First-principles data

[TM] BiRhBr6 (C2, monoclinic), freestanding sheet, 3 layers: ionization energy = 6.28 eV
[DFT-PBEsol] FeAlO4 (I41md), (110) surface, 8.7 Å film (remark: not the ground state): ionization energy = 7.44 eV
[DFT-PBEsol] Al3B2As5(11-20) surface (R3m, rhombohedral), 5.6 Å film (remark: doubtful: the cell isn't fully relaxed): ionization energy = 4.47 eV
[r²SCAN+D4] BiSb3SeTe5 (Cm, monoclinic), freestanding sheet, 2 layers (remark: doubtful): ionization energy = 4.79 eV
[DFT-HSE06] stannite CuZn2InS4(100) surface (I-42m, tetragonal), 13.6 Å film: ionization energy = 5.79 eV
[HSE06+D3] ZrP2O6F2 (P-3m1, trigonal), freestanding sheet, 1 layer: ionization energy = 9.23 eV
[DFT-PBEsol] Tl2PtCl4Br2(101) surface (I4/mmm, tetragonal), 22.8 Å film: ionization energy = 6.52 eV
[SOGGA] MgLu2TiO6 (P21/c), (010) surface, 5.5 Å film: ionization energy = 5.71 eV
[DFT-HSE06] celestine (SrSO4) (Pnma), (001) surface, 3.4 Å film: ionization energy = 7.90 eV
[DFT-PBEsol] In4GaAs3Sb2(11-20) surface (R3m, rhombohedral), 4.4 Å film: ionization energy = 5.03 eV
[DFT-PBEsol] SrCaNCl(11-20) surface (R3m, rhombohedral), 11.2 Å film: ionization energy = 2.75 eV
[DFT-r2SCAN] Mg2Al2Se5 (P-3m1), sheet, 1 layer: ionization energy = 5.15 eV